First-principles data

An inhibitor layer of trichloro(propyl)silane (bound by Si(nPr)Cl3 + H* → SiC3H7Cl2* + HCl) on OH-terminated amorphous SiO2 (4.1 OH nm⁻²) (supercell area of 1.45 nm²) was studied in rev-vdW-DF2//r²SCAN+rVV10 (remark: r2SCAN+rVV10 missed its lab check on layers' densities and losses; one patch of a glass that a learned potential made; the slab has a lower form; this layer may not form), where its saturated surface coverage, with filling stopped when sites run out or the energy gain per further molecule is more than 0.5 eV below that of the first equals 2.1 molecules per nm².
the reaction 3 RuSi(s) + RuH2(PF3)4(g) → 4 RuP(s) + 3 SiF4(g) + H2(g) was studied in RPBE//rev-vdW-DF2 (remark: this method missed its lab check, putting depositions too far uphill), where its E_elec(products) − E_elec(reactants) equals -8.19 eV, its Gibbs reaction energy at 200 °C, all gases at 1 bar each equals -10.25 eV, its Gibbs reaction energy at 300 °C, all gases at 1 bar each equals -10.65 eV and its Gibbs reaction energy at 400 °C, all gases at 1 bar each equals -11.03 eV.
The reaction Al-O + H2O → Al-OH + H-O of one molecule with one Al-O bond in a-Al2SiO5 (breaking one 1.7 Å bond picked so that both TS and product lie low in energy, where the target Al has 4 bonds to O and the outgoing O has 2 to Al meeting at 126°) was studied in PBE0-D3(BJ) on r²SCAN+rVV10 geometries (remark: not checked against measurements; a learned potential made the glass; other bonds change too; the search is unsure in glasses with a metal), where its encounter complex energy relative to the infinitely separated molecule and glass equals -1.10 eV.
the reaction Ru(CH2CHCHCH2)(CO)3* + O* → Ru(CH2CHCHCH)(CO)3* + OH* on Ru(0001) was studied in RPBE//rev-vdW-DF2 (remark: this method puts whole depositions too far uphill), where its ΔE_r (each adsorbed species calculated separately) equals 0.39 eV.
the oxidative reaction of CH3C(O)OOH with the Ge–Ge linkage of Ge(GeH3)(OH)2–GeH3 (a molecular model of germanium) in aqueous medium (with 3 extra water molecules treated explicitly, 1 mol L⁻¹ etchant, oxidation via a multistep mechanism) was studied in PBE0-D3(BJ)/SMD//B3LYP-D4 (remark: this method missed its lab check; the change with temperature is unreliable; ωB97M-V's barriers for Ge and SiGe are far above those from measured etch rates), where its log10 of the per-bond transition state theory rate in s⁻¹ at 80 °C in 1 M etchant equals -3.1.
Within LAK on r²SCAN geometries, a Ga atom (bonded to 4 O; 2.44 Å from the defect) at an O vacancy holding two H (charge 0; as two H on metals; the missing O was bonded to 3 Ga; nearest metals Ga at 1.6 Å, Ga at 2.1 Å, Ga at 2.8 Å, Ga at 2.9 Å and Zn at 3.3 Å) in a-InGaZnO4 model prepared by cooling at 3 K/ps (remark: such values missed their lab check; a learned potential made the glass; includes a lasting rearrangement of the glass) is found to have a quadrupole interaction constant C_Q of the ⁷¹Ga nucleus of 23.7 MHz.
One impact of a neutral 25 eV Ar atom on Si(100)-(2×1), with one H on each dimer atom (incident along the normal, on a line that passes 0.35 Å from H 1.4 Å above the top and 0.28 Å from Si at the top, slab at 0 K, depths below the host's highest atom, negative above it) was studied in r²SCAN molecular dynamics (remark: one trajectory, not a mean), where its projectile depth at 1.2 fs equals -4.32 Å, its projectile depth at 7.1 fs equals -3.67 Å, its projectile depth at 13.1 fs equals -3.02 Å, its projectile depth at 19.6 fs equals -2.34 Å, its projectile depth at 26 fs equals -1.74 Å and its projectile depth at 33.2 fs equals -1.18 Å.
a single Rh adatom on clean RuAl(110) (no reaction with the surface) was studied in r²SCAN+rVV10 (remark: this method missed its lab check; the program warned about an electronic state; the slab's magnetism may be an artefact), where its adatom binding energy E_b, free-atom reference (positive = bound) equals 4.82 eV.
Ethanol adsorbed on bare Co(0001) (0.84 nm² cell) was studied in rev-vdW-DF2//r²SCAN+rVV10 (remark: this method missed its lab check on desorption), where its adsorption energy of the intact molecule, negative when bound equals -0.63 eV.
Within PBE0-D3(BJ), gaseous YCp2(SiH3) is found to have a permanent electric dipole moment of 4.68 D, a highest occupied molecular orbital eigenvalue, ε_HOMO of -5.84 eV, a calculated E_LUMO − E_HOMO of 4.16 eV, a zero-point correction of 500.0 kJ/mol, a standard absolute molar entropy, 298 K of 503 J/(mol K) and a harmonic ν̃ of the most intense IR band of 802 cm^-1.
Within optB88-vdW//rev-vdW-DF2, the reaction cyclo[CH2CH2CH2CH2CH]* → cyclo[CH2CH2CH2CHCH]* + H* on Si-terminated TiSi(210) (axes b < c < a) (remark: the same calculation in rev-vdW-DF2 missed its lab check) is found to have an energy barrier for the surface reaction from the adsorbed initial state of 0.55 eV.
Within r²SCAN, an In atom (neighbours O at 2.03, 2.14, 2.15, 2.15 and 2.35 Å; nearest metal Zn at 3.01 Å; 2.36 Å from the defect) at an O vacancy (charge +2; the missing O was bonded to 3 In and 1 Zn; nearest metals In at 2.4 Å, In at 2.4 Å, In at 2.4 Å, Zn at 2.9 Å and In at 3.2 Å) in amorphous In-Ga-Zn oxide (In:Ga:Zn = 3:1:2) (remark: such values missed their lab check, which had only other elements; a learned potential made the glass) is found to have a ¹¹⁵In quadrupole coupling C_Q (eQV_zz/h) of -323 MHz and a η_Q of 0.35.